Computed values

Q: What does DFT (r2SCAN) give for hexagonal Sc3ZnO (P63/m, #176)?
A: The wavelength of the reflectance dip is 650 nm and the reflectivity at the dip is 42 %.

Q: What does r2SCAN+rVV10 give for TlSe-type InGaSe2?
A: The reflectivity for light of wavelength 450 nm is 34 %, the reflectivity for light of wavelength 550 nm is 33 %, the reflectivity for light of wavelength 633 nm is 30 % and the reflectivity for light of wavelength 650 nm is 29 %.

Task: estimate the r2SCAN+rVV10 result for rhombohedral Rb3Pu3SnSe8 (R-3m, #166).
Answer: volume 33 Å³/atom

Q: What does DFT (r2SCAN) give for hexagonal Sc6FeBi2 (P-62m, #189)?
A: The N_3d(EF) of Sc in states/(eV·Sc atom) is 0.79, the N_3d(EF) of Fe in states/(eV·Fe atom) is 0.25, the N_6s(EF) of Bi in states/(eV·Bi atom) is 0.007 and the N_6p(EF) of Bi in states/(eV·Bi atom) is 0.084.

Q: What does DFT (r2SCAN) give for rhombohedral Li4NdHo3Se8 (R-3m, #166)?
A: The first-neighbor distance r(Li–Se) is 2.80 angstrom, the first-neighbor distance r(Ho–Se) is 2.85 angstrom and the first-neighbor distance r(Nd–Se) is 2.92 angstrom.

Task: estimate the r2SCAN+rVV10 result for monoclinic Rb2BiPuTe4 (P2/m, #10).
Answer: main component Vzz of the EFG tensor at Bi 7.14 ×10²¹ V/m², ηQ(Bi) 0.80, absolute value of eQV_zz/h at the bismuth nucleus 72.9 MHz and highest ν_NQR(Bi) 11.5 MHz

Task: estimate the DFT (r2SCAN) result for monoclinic Ba2P6O17 (P21/c, #14).
Answer: Ba 5p PDOS per atom integrated over occupied states 5.9, VBM-referenced center of mass of the occupied Ba 5p partial DOS -9.60 eV, P 3p PDOS per atom integrated over occupied states 1.2, VBM-referenced center of mass of the occupied P 3p partial DOS -5.74 eV, O 2p PDOS per atom integrated over occupied states 5.1 and VBM-referenced center of mass of the occupied O 2p partial DOS -2.81 eV

Task: estimate the r2SCAN shifted to the HSE06 gap result for trigonal HgAsO3 (P-31m, #162).
Answer: long-wavelength refractive index 2.01, high-frequency dielectric constant 4.03, n at 589 nm 2.09, Δn (long-wavelength limit) 0.254, 589 nm birefringence 0.348 and energy at which direct absorption first reaches 1 per micrometre 2.89 eV